## GaZr2Te4 (space group C2/m)
r2SCAN+rVV10 results
wavelength of the dip in reflectivity: 530 nm
reflectivity at the bottom of the spectral dip: 25 %

## Sr₃Ga₂Ge₃ (space group Cmcm, orthorhombic)
r²SCAN results
wavelength of the dip in reflectivity: 700 nm
reflectivity at the bottom of the spectral dip: 43 %

## LuCr₂Si₂ (space group I4/mmm, tetragonal)
r²SCAN results
wavelength of the dip in reflectivity: 460 nm
reflectivity at the bottom of the spectral dip: 40 %

## NbNi3Ga2 (space group P4/mmm)
r²SCAN results
wavelength of the dip in reflectivity: 600 nm
reflectivity at the bottom of the spectral dip: 42 %

## VCr4Mn5 (space group P4/mmm)
r²SCAN results
wavelength of the dip in reflectivity: 540 nm
reflectivity at the bottom of the spectral dip: 40 %

## LuMo6S8 (space group R-3)
r²SCAN results
wavelength of the dip in reflectivity: 460 nm
reflectivity at the bottom of the spectral dip: 39 %

## Sr₄Ca₄Mg (space group I4/mmm, tetragonal)
r²SCAN results
wavelength of the dip in reflectivity: 400 nm
reflectivity at the bottom of the spectral dip: 41 %

## AgPdTe (space group F4̄3m, cubic)
r²SCAN results
wavelength of the dip in reflectivity: 620 nm
reflectivity at the bottom of the spectral dip: 13 %